DFT-PBEsol predicts that CdAgBr3 (space group R3c) has an energy of formation of -0.59 eV/atom. DFT-r2SCAN predicts that Ba4Ta2WO12 (space group R-3m) has a density of 7.80 g/cm³, an energy above competing phases of 32 meV/atom and a cohesive energy of 6.62 eV/atom. r²SCAN+rVV10 gives Rb3Sb2Br9 (space group P-3m1) a density of 4.07 g/cm³, an energy above competing phases of 14 meV/atom and a cohesive energy of 2.80 eV/atom. anisotropic Eliashberg theory in r²SCAN gives PdSrGe3 (space group I4mm) a superconducting temperature by anisotropic Eliashberg theory in r2SCAN of 1.3 K. Experiment gives PdSrGe3 (I4mm) a superconducting temperature of 1.5 K (BaNiSn3 type, polycrystal, resistivity). DFT-r2SCAN gives Cd2Ca3 (space group P4/mbm) a net moment of 0.00 μB/atom. PBEsol, at 300 K with vibrations predicts that CuGe2P3 (space group Imm2) has a volume at 300 K with vibrations by PBEsol of 19.15 Å³ per atom. derived from perturbation theory for the dielectric response (r²SCAN) gives TlKSb2Te4 (space group R-3m) a largest principal refractive index of 4.59 and a mean Born charge of Sb of 6.13 e. DFT-r2SCAN predicts that SnSr2Te3 (space group Immm) has an energy of formation of -1.41 eV/atom. DFT-r2SCAN gives cubic CsGeBr3 an energy of formation of -1.22 eV/atom. r²SCAN+rVV10 predicts that Bi7PdNa8Sb2 (space group P4/mmm) has a ratio of the second-greatest to the greatest of the three principal plasma energies of 1. DFT-r2SCAN predicts that RhSbS (space group P213) has a net moment of 0.00 μB/atom. DFT-r2SCAN gives MoLiO3 (space group Imm2) a density of 4.83 g/cm³, a cohesive energy of 5.33 eV/atom and a states at Fermi level of 0.247 per eV per atom.